First-principles data

[GLLB-SC] ordered Sc₀.₅Ga₀.₅N in Pna2₁, #33: calculated electronic band gap = 5.2 eV
[GW (G₀W₀@LDA)] cubic CsGeCl3 in Pm-3m: calculated electronic band gap = 1.9 eV
[HSE06@PBE] Si₂CN₄ in Aea2, #41: calculated electronic band gap = 5.7 eV
[HSE06] Ge5SiN8 in R-3m: calculated electronic band gap = 3.5 eV
[PBEsol] InAlN2 in R3m: calculated electronic band gap = 0.7 eV; vs experiment: Al0.5In0.5N (alloy, wurtzite, P63mc): optical gap = 2.56 eV (film, sputtered on sapphire, degenerate n-type 10^20-10^21 cm-3, Burstein-Moss shifted)
[LDA] YAl₃N₄ (yttrium aluminum nitride) in Cmmm, #65: calculated electronic band gap = 1.6 eV
[LDA] SnMgO₂ (tin magnesium oxide) in P4mm, #99: calculated electronic band gap = 1.5 eV
[LDA] In6S2Se3Te4 in Cm, on the lattice of Sb6S2Se3Te4: calculated electronic band gap = 0.0 eV
[HSEsol] Sc₂InGaO₆ (scandium indium gallium oxide) in P6̄m2, #187: calculated electronic band gap = 3.9 eV
[HSEsol] KSnPBr2 in P-6m2: calculated electronic band gap = 0.0 eV
[LDA (VWN)] TiMoS2Te2 in P3m1: calculated electronic band gap = 0.0 eV
[r²SCAN] Ba₂SrPbHf₄O₁₂ in I4/mmm, #139, [100] axis strained uniaxially by -1.6%: calculated electronic band gap = 4.3 eV
[WC] MgTi₁₁Si₈ (magnesium titanium silicide) in P4/m, #83, (001) biaxial strain, ε = -0.8%: calculated electronic band gap = 0.0 eV
[PBE] Co₄NiSi₁₀ (cobalt nickel silicide) in C2/m, #12, [001] axis strained uniaxially by +1.6%: calculated electronic band gap = 0.0 eV
[HSE03] ScBa₂NbO₆ (scandium barium niobium oxide) in P4/mmm, #123: calculated electronic band gap = 1.5 eV
[PBE] ordered Si₀.₅Ge₀.₅ in P6̄m2, #187, (101̄0) biaxial strain, ε = -0.5%: calculated electronic band gap = 0.3 eV; vs experiment: Si0.5Ge0.5 (alloy, amorphous): optical gap = 1.45 eV (film, hydrogenated a-Si,Ge:H, about 50 at.% Ge, glow discharge, Tauc plot)